Computed values

Task: estimate the r2SCAN+U result for orthorhombic Li3Ni10Mn2O16 (lithium nickel manganese oxide) (space group P222_1).
Answer: bulk modulus 170 GPa

Task: estimate the r2SCAN+U result for orthorhombic Fe2GeO5 (space group Pbam).
Answer: bulk modulus 137 GPa

Q: What does r2SCAN+U give for orthorhombic ordered Sr0.25Ca0.75CrO2 (space group Pmm2)?
A: The bulk modulus is 108 GPa.

Task: estimate the r2SCAN meta-GGA result for tetragonal Ca-Th-Au-Sn compound CaThAu2Sn2 (space group P-4m2).
Answer: bulk modulus 79 GPa

Task: estimate the r2SCAN meta-GGA result for SrIn2Bi (space group P4/mmm).
Answer: bulk modulus 35 GPa

Task: estimate the r2SCAN+rVV10 result for PbTiO3 (space group R-3).
Answer: bulk modulus 22 GPa
As measured, PbTiO3 (tetragonal perovskite, P4mm) has a bulk modulus of 85.7 GPa (X-ray diffraction).

Q: What does r2SCAN meta-GGA give for FeB-type ZrGe?
A: The bulk modulus is 132 GPa.

Q: What does r2SCAN meta-GGA give for orthorhombic W-Rh compound WRh (space group Pmma)?
A: The bulk modulus is 314 GPa.